First-principles data

Calculations on an ordered monolayer of the amine C18H39N (R-NH2 → RNH2*, R = octadecyl) on bare wurtzite ZnO(10-10) (4.47 molecules per nm², 3 per cell) with rev-vdW-DF2 (remark: this kind of calculation missed its lab check; such tilts were far too large) yield a tail tilt ⟨θ⟩ from the surface normal of 40 deg.

With rev-vdW-DF2, we obtain for an ordered monolayer of the thiol C11H24OS (R-SH → RS* + ½ H2, R = 11-hydroxyundecyl) on bare Ni(111) (5.5 molecules per nm², 2 per cell) (remark: this kind of calculation missed its lab check; such tilts were far too large) a tail tilt ⟨θ⟩ from the surface normal of 22.5 deg.

Calculations on an ordered monolayer of the sulfonic acid C18H38O3S (R-SO3H → RSO3* + ½ H2, R = octadecyl) on clean (110) facet of RuAl (3.19 molecules per nm², 2 per cell) with rev-vdW-DF2 (remark: this kind of calculation missed its lab check; r2SCAN+rVV10's magnetism here may be an artefact; such tilts were far too large) yield a tail tilt ⟨θ⟩ from the surface normal of 56.5 deg.

Calculations on an ordered monolayer of the alkyne C20H38 (R-C≡CH → RCC* + ½ H2, R = octadecyl) on Pt(111) (clean surface) (4.28 molecules per nm², 2 per cell) with rev-vdW-DF2 (remark: this kind of calculation missed its lab check; such tilts were far too large; includes a rearrangement of the surface) yield a tail tilt ⟨θ⟩ from the surface normal of 40 deg.

With rev-vdW-DF2, we obtain for an ordered monolayer of the thiol C12H26S (R-SH → RS* + ½ H2, R = dodecyl) on bare θ-TaN(0001), ending in Ta (5.38 molecules per nm², 2 per cell) (remark: this kind of calculation missed its lab check; such tilts were far too large) a tail tilt ⟨θ⟩ from the surface normal of 24.5 deg.

With rev-vdW-DF2, we obtain for an ordered monolayer of the thiol C11H22S (R-SH → RS* + ½ H2, R = undec-10-enyl) on clean (100) facet of TiN (3.2 molecules per nm², 2 per cell) (remark: this kind of calculation missed its lab check; such tilts were far too large) a tail tilt ⟨θ⟩ from the surface normal of 54.5 deg.